compound, symmetry, system, method, result
"WSe2 grown in a hydrogen ambient (10^−3.5 bar, 1100 °C, anion share 0.15) with As at a doping level of 10^19.7 cm⁻³ and given a post-growth anneal at 425 °C", -, -, HSE06 defect energies with mass action, log10 of the holes per cm³ 18.72; supersaturation -0.138 eV
Ba1 Cd2 I6, "Cmmm, #65", (010) surface plane, r2SCAN+rVV10, surface energy 0.12 J/m²